Computed values

Sn9Si3O16 (C222, #21), (001) in-plane biaxial strain of +3%, no out-of-plane cell relaxation
functional: DFT (r2SCAN)
mean nearest-neighbor separation: 1.923 Å
shortest Si–neighbor distance in the first coordination shell: 1.789 Å
maximum first-shell bond length around silicon: 1.877 Å

wurtzite AlN, under biaxial strain of +1.5% in the (0001) plane
functional: DFT (r2SCAN)
calculated electronic band gap: 4.56 eV
expt.: unstrained AlN (wurtzite, P63mc): band gap 6.2 eV (300 K, direct)

PtSTe (R3m, #160)
functional: PBE+D3(BJ)
E_form: -0.05 eV per atom

Ta6AlSb (Pm-3, #200)
functional: rSCAN
average volume per atom: 17.9 Å³/atom

KLaZr2O6 (I-42m, #121)
functional: DFT (r2SCAN)
average electron effective mass: 3.86 m₀

Pt3PdGeSi3 (Pm, #6), under biaxial strain of +1% in the (010) plane
functional: SCAN
average volume per atom: 15.1 Å³/atom

CuBr (P63mc, #186), using the CuCl cell parameters
functional: r2SCAN0
calculated direct band gap: 3.369 eV
expt.: unstrained CuBr (γ, cubic, F-43m): band gap 3.08 eV (direct, at low temperature)

kieserite-type H2NiSeO5
functional: DFT (PBE)
calculated density: 3.767 g/cm³
mean nearest-neighbor separation: 1.494 Å
a-axis lattice constant: 6.957 Å
b: 8.146 Å
lattice constant c: 7.630 Å
angle between the a and c axes of the conventional cell: 116.4 degrees
expt.: density 3.932 g/cm³ (298 K, X-ray density, X-ray powder diffraction)

TaRuO4 (P21/c, #14)
functional: MACE-MPA-0 (machine-learned potential)
lowest zone-centre optic mode frequency (negative when imaginary): -84.28 cm⁻¹

ZrSi2N4 (Pm)
functional: GLLB-SC
calculated electronic band gap: 4.06 eV

Zn5SeTe4 (R3m, #160)
functional: DFT (PBEsol)
directional harmonic mean hole mass ⟨1/m_h*⟩⁻¹: 0.187 m₀

Ag5Pd3 (I4/mmm)
functional: DFT (PBE)
average volume per atom: 16.8 Å³/atom